First-principles data

DFT-r2SCAN run on 4H-SiC (No. 186), W_i, in the lowest form on its migration path (remark: a rival form or path lies close; not checked against measurements) finished: lowest principal value of the force dipole tensor at defect charge q = 0 (positive when it dilates the crystal) = 7.4 eV, intermediate eigenvalue of the elastic dipole tensor in charge state 0 (positive for lattice expansion) = 29.3 eV, P1 in the 0 charge state (elastic dipole principal values ordered P1 ≥ P2 ≥ P3, positive for dilatation of the crystal) = 29.3 eV
DFT-HSE06 run on polar orthorhombic HfO2 (No. 29), N_O-Si_Hf complex, in its lowest form at each charge (remark: not checked against measurements) finished: lowest diagonal component of the elastic dipole tensor in its principal axes, for charge state +1 and a Fermi level at the valence band edge (positive if it swells the crystal) = -6.7 eV, intermediate principal value of the force dipole tensor (elastic dipole, positive for dilation of the crystal) in the +1 charge state, EF at the valence band top = 2.2 eV, most positive principal value of the elastic dipole tensor for charge state +1, Fermi level pinned at the VBM (positive for an expansive defect) = 13.0 eV